Simulation summary

According to DFT-r2SCAN, the (310) surface of AuLi8 (I4/mmm) has a work function of 2.89 eV. According to DFT-HSE06, Mg3Rh2H12 (P-3) has a computed least direct gap of 4.18 eV. At the DFT-r2SCAN level, HfTi2CdC2 (P63/mmc) (plane: (0 0 1), along: 1 0 0) shows an ideal shear strength of the (001) planes along a of 2.8 GPa and a shear strain at the peak stress of 6 %. According to r2SCAN+rVV10, Fr2SbH (Pnma) has a bulk modulus of 9 GPa.